Calculated properties

At the HSE level, Rb2TeS2 (space group Cmc21) ((001) biaxial strain, ε = +1%) shows a theoretical band-gap energy of 1.96 eV. At the WC level, VAl2 (space group Cmmm) shows a mean density of states in a window of roughly ±0.2 eV centred on EF of 0.710 states/eV per atom. At the r²SCAN level, Hf2O (space group P-3m1) (fixed Ti2O cell) shows a mean density of states in a window of roughly ±0.2 eV centred on EF of 0.185 states/eV per atom and a mean Fermi velocity ⟨vF⟩ of 7.604 10⁵ m/s. According to r²SCAN, Ag2Al2TeSe3 (space group Pm) has a Γ-point frequency of the computational cell's topmost phonon branch of 426.1 cm^-1 and a formation energy referenced to the Pmn21 phases of AgAlTe2 and AgAlSe2 of 11.35 meV per atom. At the r²SCAN level, Ti2IrRh (space group Fm-3m) shows a V/N of 14.8 A^3/atom. At the EAM (force field) level, W5Ag (space group Cmmm) shows a V/N of 16.4 A^3/atom. According to GGA-PBEsol, Rb2AsOF5 (space group I4mm) has a stiffness matrix element C33 of 26.63 GPa, a stiffness matrix element C44 of 7.97 GPa, a Voigt-Reuss-Hill Poisson ratio ν_VRH of 0.310, a polycrystalline longitudinal sound velocity of 2.740 km s⁻¹, an isotropic aggregate VS of 1.439 km s⁻¹ and a Debye temperature from elastic wave velocities of 184.4 K. According to LDA, CuAu-ordered CuInTe2 (remark: doubtful: it includes the strain energy of another functional's geometry) has a total energy with respect to the I-42d structure of 4.52 meV per atom. According to r²SCAN, BeZn3Te4 (space group R3m) (+2.25% shear, axes [1-100] and [0001]) has an E_strained − E_unstrained of 1.071 meV per atom and a shear component of the stress tensor of 0.566 GPa. According to r²SCAN, Ga3BAs4 (space group R3m) has a density of 5.264 g cm⁻³, an avg. NN distance rNN of 2.307 Å, a lattice parameter a of 3.863 Å, a unit-cell parameter c of 38.06 Å and an average distance from the As site to the atoms in its nearest-neighbour shell of 2.365 Å. At the SevenNet-0 (machine-learned potential) level, CaTi2Au3 (space group P4/mmm) shows an incompressibility of 90 GPa. According to SCAN+rVV10, AcHgO6I (space group P312) (+3% biaxial strain in the (0001) plane) has an E_strained − E_unstrained of 17.87 meV per atom and a direction-averaged in-plane stress σip (positive for tension) of 6.175 GPa. According to LDA, Ag2LiRhH6 (space group P-3m1) has a Debye temperature from elastic wave velocities of 179.9 K. According to LDA, Sn3SiGe4 (space group Cm) has a theoretical band-gap energy of 0.00 eV. At the rMS-RPBEl level, TaAg2In (space group F-43m) shows a formation energy from the elements of 0.40 eV/atom. At the r²SCAN level, Sr2ScSbO6 (space group I4/m) (under biaxial strain of +1.6% in the (110) plane, other dimensions fixed) shows a min. optical phonon freq. at Γ (imag. as negative) of -45.98 cm^-1, a direction-averaged optical dielectric constant of 3.916 and a direction-averaged n(0) of 1.979.